Simulation summary

crystal & space group & system & method & remark & result \\
\hline
Mo→Ni substitution (Mo in place of Ni) at the Σ3 (112)[1-10] symmetric tilt GB in CsCl-structure NiAl & - & solute coverage of one atom per 0.80 nm² & DFT-PBEsol & not checked against measurements & change in ideal work of separation per segregant atom, Rice-Wang thermodynamic model, segregant at its most favourable site on either fracture surface (negative if embrittling) 0.13 eV \\
a-HfO2/a-SiO2 MIM structure (TiN(001) electrodes, added O dose of 1.7 × 10¹⁴ atoms/cm²) & - & mean line of the regular N atoms inside the electrode in a stack & LAK ΔSCF on r2SCAN geometries & one small model of the interface & N 1s BE (vs. E_F, calibrated to one measured line) 397.12 eV \\
NH3* dissociation to NH2* + H* on the CoSi2(110) surface exposing both Co and Si & - & - & optB88-vdW//rev-vdW-DF2 & the same calculation in rev-vdW-DF2 missed its lab check & E_a from the adsorbed reactant 1.10 eV; transition-state energy relative to the gas-phase reactant 0.05 eV \\
shorted thin-film capacitor of wurtzite-structured AlN(0001) with O-terminated RuO2(100) as top and bottom electrodes & - & 8 cation planes thick, rutile RuO2 strained to fit the film, single domain, planes counted from the interface that the polarization points away from & r2SCAN+rVV10 & not checked against measurements; an electrode reconstructed; an interface reacted & LDOS at E_F (cation plane 7) 0.00087 per eV per cation; LDOS at E_F (cation plane 8) 0.0053 per eV per cation \\
IrTe2 & C2/m & r2SCAN-optimized geometry with lattice parameters b < c < a & r2SCAN with spin–orbit coupling + Boltzmann transport with a constant mean free path & not checked against measurements & transverse ordinary magnetoresistance Δρ/ρ_0 (three-axis mean, B × mean free path = 100 T·nm) 0.87 %; transverse ordinary magnetoresistance Δρ/ρ_0 (three-axis mean, B × mean free path = 1000 T·nm) 33 %; orbital Δρ/ρ (B ∥ I, three-axis average, Bℓ = 100 T nm) 0.66 %; orbital Δρ/ρ (B ∥ I, three-axis average, Bℓ = 1000 T nm) 24 % \\
InGaZnO4 in the amorphous phase & - & O atom (bonded to 2 In and 1 Ga; 3.27 Å from the defect) at an O vacancy (charge 0; the missing O was bonded to 1 In, 1 Ga and 2 Zn; nearest metals Ga at 1.5 Å, Zn at 1.7 Å, In at 2.3 Å, Zn at 2.6 Å and Zn at 3.3 Å) & HSE06 on r2SCAN geometries & such values missed their lab check; a learned potential made the glass & C_Q(¹⁷O) 4.69 MHz \\
4H-SiC & - & Ge-for-C substitution (Ge_C), 4H, hexagonal C site, charge state +1, 1 unpaired electron, defect concentration 1×10²⁰ cm⁻³, free-carrier scattering neglected & r2SCAN + T-matrix and Boltzmann transport & this method missed its lab check on dopants that give free carriers; the defect's scattering is probably a little low; leaves out scattering by the defect's spin or reorientation; rough, as its electronic state depends on the k-points & avg. phonon-defect relaxation rate 1/τ_def (f = 2 THz) 1.2 ns⁻¹; avg. phonon-defect relaxation rate 1/τ_def (f = 3 THz) 9.1 ns⁻¹; avg. phonon-defect relaxation rate 1/τ_def (f = 4 THz) 77 ns⁻¹; avg. phonon-defect relaxation rate 1/τ_def (f = 6 THz) 230 ns⁻¹; avg. phonon-defect relaxation rate 1/τ_def (f = 8 THz) 170 ns⁻¹; avg. phonon-defect relaxation rate 1/τ_def (f = 12 THz) 120 ns⁻¹ \\
1,2,4-triazole adsorbed on Mo(110), with half a layer of O in threefold hollows (2×1) & - & coverage 0.89 per nm², intact & vdW-DF2 & not checked against measurements & electronic adsorption energy ΔE_ads, exothermic negative -1.00 eV \\
loss of one O atom from adsorbed WO2Cl to the W(110) surface, leaving WOCl* and O* & - & - & RPBE//rev-vdW-DF2 & - & E_a from the adsorbed reactant 0.10 eV \\
bare Ru(0001) & - & band of the up-and-down vibration of H bonded to three Ru (one mode per cell) at the reacting site before the step F* + H* → HF (earlier: HF dissociates at a bond to H), 1.0 nm² cell & rev-vdW-DF2 & not checked against measurements & per-cell infrared absorption intensity for light polarized normal to the surface 0.4 km/mol \\
(Ca, Ti)-codoped GaN in the rocksalt structure (4.17% and 4.17% of cation sites, respectively) & - & fully relaxed, single Ga44Ca2Ti2N48 SQS & DFT (LDA) & the same calculation in r2SCAN+rVV10 missed its lab check & ΔE relative to wurtzite 732.9 meV per formula unit \\
hydroxylated bixbyite In2O3(111), with 3.4 bridging OH per nm² & - & band of the Mo-Cl stretch of Cl bonded to Mo (mixed with the skeletal bend at Mo bonded to Cl and three O; one mode per cell) at the reacting site after the step O-H* + MoO2Cl2 → O-MoO2Cl* + HCl, 1.8 nm² cell & rev-vdW-DF2 & not checked against measurements; the product may have lower forms & per-cell infrared absorption intensity for light polarized normal to the surface 59 km/mol \\
aqueous-phase Si–C scission by OH⁻ in the Si(OH)3-CH2SiH3 cluster model of SiC or SiCO & - & with 3 extra explicit water molecules and 1 M etchant, via an associative route & PBE0-D3(BJ)/SMD//B3LYP-D4 & this method missed its lab check; the change with temperature is unreliable & decadic logarithm of the Eyring–Polanyi rate per bond in s⁻¹ at 80 °C with etchant at 1 mol dm⁻³ -2.6 \\
ordered Hf0.5Zr0.5O2 & Pc & Ti-for-Hf substitution (Ti_Hf), polar orthorhombic phase, Hf and Zr in alternate (001) planes, charge +1, spin 1/2, about C1 symmetry, nucleus: O with 2 Hf at 2.02 to 2.20 Å and 1 Zr at 2.15 Å, 5.08 Å from the atom with the most spin & PBEsol on HSE06 geometries & a lower, rearranged state exists & a_iso(¹⁷O) -2.13 MHz; ¹⁷O anisotropic HFCC A_aniso (A∥ = A_iso + 2A_aniso) -4.89 MHz; ¹⁷O nuclear quadrupole coupling e²Qq/h 1.48 MHz; net unpaired spin inside the atomic Voronoi polyhedron 0.030 electrons \\
the gas-phase dissociative electron attachment e⁻ + GaMe(NMe2) → GaMe + NMe2⁻ & - & - & PBE0-D3(BJ)//ωB97X-D3(BJ) & not checked against measurements & thermochemical threshold E_th(0 K) 1.14 eV \\
reaction Al(N(CH3)2)2(acac)* → Al(N(CH3)2)2* + acac* on Al-terminated θ-CuAl2(001) & - & acac: acetylacetonate & optB88-vdW//rev-vdW-DF2 & the same calculation in rev-vdW-DF2 missed its lab check; the surface itself rearranges; DFT didn't follow the whole path & E_a from the adsorbed reactant 1.21 eV; transition-state energy relative to the gas-phase reactant -1.71 eV \\
In-Ga-Zn oxide (amorphous, 1:1:2 metal atomic ratio) & - & O atom (bonded to 1 In and 2 Ga; 2.95 Å from the defect) at interstitial H (charge -1; as a hydroxyl; nearest metals Zn at 2.6 Å, Zn at 2.6 Å, Ga at 2.6 Å, Ga at 2.6 Å and In at 2.9 Å) & DFT-r2SCAN & such values missed their lab check; a learned potential made the glass; metals trap two of the electrons, and in HSE06 such forms are almost never as stable as charge +1; includes a lasting rearrangement of the glass & C_Q(¹⁷O) 5.17 MHz; electric-field-gradient (EFG) asymmetry η 0.29 \\
amorphous HfO2 with 6.7 OH per nm² & - & reaction O-H* + HfCp(NMe2)3 → O-Hf(C5H5)(NMe2)2* + HNMe2 (HfCp(NMe2)3 = (cyclopentadienyl)tris(dimethylamido)hafnium) at a full inhibitor layer of butyltrihydroxysilane (bound by Si(nBu)(OH)3 + OH* → SiC4H11O3* + H2O; 4.2 per nm²), 1.19 nm² cell & ωB97M-V//r2SCAN+rVV10 & not checked against measurements; from a constrained structure, not a true saddle; one patch of a glass that a learned potential made; the reference layer relaxed to a lower form & apparent activation energy relative to the separated reactants 6.44 eV; E_a from the adsorbed state 7.41 eV; shift of the transition-state energy by the inhibitor, inhibited less uninhibited surface, each at its best site 8.25 eV \\
Si(100)-2×1:H, with a single H on every dimer atom & - & tetrakis(ethylmethylamido)hafnium adsorbed, 1.18 nm² periodic slab, gas held at 10 Pa & transition-state theory on r2SCAN+rVV10 & not checked against measurements & log10 of the equilibrium site occupancy (fraction of sites) by the intact molecule at 250 °C, neglecting reactions -8.8 \\
sphalerite-structure GaN:Yb (4.17 at.% of cations) & - & fully relaxed, single Ga46Yb2N48 SQS & r2SCAN+rVV10 & - & average Bader charge of Ga 1.65 e; average Bader charge of Yb 1.93 e; average Bader charge of N -1.66 e \\
Si–Si bond rupture in aqueous medium with F⁻ as the etching species (silicon represented by the cluster SiF3–SiH3) & - & with 3 extra explicit water molecules and 1 M etchant, via an associative route & LC-ωPBE-D3(BJ)/SMD//B3LYP-D4 & this method missed its lab check; the change with temperature is unreliable & decadic logarithm of the Eyring–Polanyi rate per bond in s⁻¹ at 80 °C with etchant at 1 mol dm⁻³ -0.8 \\
gas-phase reaction Co(iPr-amd)3 + H2O → Co(OH)(iPr-amd)2 + HiPr-amd & - & iPr-amd: N,N'-diisopropylacetamidinato & ωB97M(2)//PBE0-D3(BJ) & not checked against measurements; a ground state's spin is unsure & ΔrH(298 K) 100.7 kJ/mol \\
amorphous SiO2 with 4.1 OH per nm² & - & reaction O-[C4H12NSi]* + Hf(NEtMe)4 → O-Hf(NEtMe)3* + [C4H12NSi]NEtMe (Hf(NEtMe)4 = tetrakis(ethylmethylamido)hafnium) at a full inhibitor layer of bis(dimethylamino)dimethylsilane (bound by SiMe2(NMe2)2 + H* → SiC4H12N* + C2H7N; 2.1 per nm²), less one molecule per cell,, 1.45 nm² cell, gas at 10 Pa & transition-state theory on optB88-vdW//r2SCAN+rVV10 & not checked against measurements; one patch of a glass that a learned potential made; the reference layer relaxed to a lower form; the slab has a lower form; with estimated vibrations & log10 of net reaction events per site per second at 150 °C, disregarding competing reactions -13.3; log10 of net reaction events per site per second at 250 °C, disregarding competing reactions -11.4; log10 of net reaction events per site per second at 350 °C, disregarding competing reactions -10.1 \\
In-doped Si3Ge (P-4m2, 1.04% of Si sites substituted, 3.8×10²⁰ cm⁻³) & - & ordered alloy, periodic array of neutral dopants, site beside 2 Si and 2 Ge, at the undoped r2SCAN lattice, site symmetry mm2, no spin-orbit coupling & DFT-r2SCAN & not checked against measurements; another form is close in energy, and other methods may prefer it & hole Fermi energy E_v − E_F of the undoped host at equal hole density in the rigid-band approximation 0.187 eV; rigid-band density of states at the Fermi level of the undoped host at the same hole concentration 3.4e+21 per eV per cm³ \\